InGa2As3 (space group P1, triclinic), tin incorporated on the indium sublattice (Sn_In), 1 in 6 by DFT (PBEsol) => calculated energy gap between occupied and unoccupied states 0.000 eV
Zr3S2Se4, ultrathin sheet by DFT-LDA => valence band maximum below the vacuum level 6.00 eV